DFT results

When BaPt2In2 in I4/mmm is calculated with r2SCAN, the modulus of elasticity in shear is 20 GPa and the elastic modulus (E) is 55 GPa.
When ZrSn2O6 in P-31m is calculated with r2SCAN, the calculated bandgap is 3.95 eV.
When CuAsF6 in R-3, #148 is calculated with r2SCAN, the formation energy from the elements is -2.02 eV atom⁻¹.
We ran r2SCAN on a neutral Dy vacancy in Dy2Ru2BeSi3 in Amm2 (Dy-rich) and found that its ΔEf is 4.61 eV.
When K2HgSiO4 in I-4, #82 is calculated with HSE06, the calculated smallest direct band-gap energy Eg,dir is 3.83 eV and the calculated Eg (with SOC) is 3.23 eV.
We ran r2SCAN on the (111) facet of Zr6Pd16Zn7 in Fm-3m, #225 and found that its surface energy σ is 1.60 J m-2.
We ran r2SCAN on SiC in R3m, #160 and found that its ρ_calc is 3.16 g cm⁻³, its E_hull (compound itself excluded from the hull) is 132 meV per atom and its cohesion energy is 6.30 eV atom⁻¹. Experiment gives SiC (phase not stated) a cohesive energy of 1230 kJ/mol, or 6.374 eV per atom (enthalpy of atomization). Experiment gives SiC (α, P63mc) a density of 3.2 g/cm³ (ceramic, sintered).
When Bi(TeO3)I in P21/c, #14 is calculated with HSE06, the calculated bandgap is 3.43 eV.